Calculated properties

As₂CsMg₄P (P4/mmm, no. 123) by r2SCAN meta-GGA → hole mass (harmonic mean over directions) 1.004 m_e, shear modulus (Hill average) 21.86 GPa, Young's modulus (Hill average) 53.23 GPa, elastic constant C11 88.56 GPa, elastic constant C12 14.97 GPa
iron oxide (Fe₄O₅) (I4/m, no. 87) by r2SCAN meta-GGA → formation energy -1.5 eV/atom